DFT results

At the r2SCAN+rVV10 level, the reaction Si-H + HBr → Si-Br + H2 of one molecule with one Si-H bond in hydrogenated a-Si containing 10 atomic percent hydrogen (represented by H<sub>12</sub>Si<sub>108</sub>) (d(Si–H) = 1.49 Å, site selected for a low-lying TS, Si attacked (Si–H 1.49 Å, Si–Si 2.32, 2.32, 2.35 Å), H leaving (bonded to 1 Si)) (remark: this method missed its lab check on reaction energies; a learned potential made the glass; some cells of the glass have a lower form) shows a reaction free energy (25 °C, 1 bar of each gas, by-product in the gas phase) of -0.35 eV, a reaction free energy (400 °C, 1 bar of each gas, by-product in the gas phase) of -0.26 eV and a reaction free energy (900 °C, 1 bar of each gas, by-product in the gas phase) of -0.16 eV.

According to r2SCAN+rVV10, the reaction Si-O + NH3 → Si-NH2 + H-O of one molecule with one Si-O bond in HfSiO<sub>4</sub> (amorphous) (at one Si–O–Hf linkage of 103° chosen for a low-energy product, scissile bond 1.59 Å, 4 O around the attacked Si, 1 Si and 1 Hf around the leaving O) (remark: this method missed its lab check on reaction energies; a learned potential made the glass; other bonds change too; the search is unsure in glasses with a metal) has a reaction free energy (25 °C, 1 bar of each gas) of -0.07 eV, a reaction free energy (400 °C, 1 bar of each gas) of 0.58 eV and a reaction free energy (900 °C, 1 bar of each gas) of 1.38 eV.

According to r2SCAN+rVV10, the reaction Ge-Se + H2O → Ge-OH + H-Se of one molecule with one Ge-Se bond in GeSe (amorphous) (a 2.37 Å bond chosen as representative, in a 107° Ge–Se–Ge bridge, with 2 Se and 2 Ge on the attacked Ge and 2 Ge on the leaving Se) (remark: this method missed its lab check on reaction energies; a learned potential made the glass) has a reaction free energy (25 °C, 1 bar of each gas) of 1.39 eV, a reaction free energy (400 °C, 1 bar of each gas) of 1.99 eV and a reaction free energy (900 °C, 1 bar of each gas) of 2.73 eV.